Calculated properties

[r2SCAN meta-GGA] Nb2N (niobium subnitride) (P-31m), point defect C_i, another low-energy site, C takes the site of one N and kicks it out, C with 6 Nb neighbors and 0.03 Å from the nearest ideal N site, host N off-lattice: lowest of the three local vibrational mode energies of C (host atoms fixed) = 77 meV, intermediate ħω of the three localized C modes in a rigid host lattice = 79 meV, highest vibrational mode energy ħω of C (host atoms fixed) = 80 meV